DFT results

hexagonal SrAlBO4 (space group P6_3); hybrid DFT (HSE06); calculated smallest valence-to-conduction band separation at the same k-point 6.17 eV; ρ_calc 3.81 g/cc; energy above the convex hull of competing phases 57 meV atom⁻¹
Y3O3ICl2 (space group C2/m); hybrid DFT (HSE06); calculated smallest valence-to-conduction band separation at the same k-point 5.57 eV